Simulation summary

Within DFT-PBEsol, LiMnIrO6 (P312) (remark: doubtful) is found to have a bulk modulus of 68 GPa.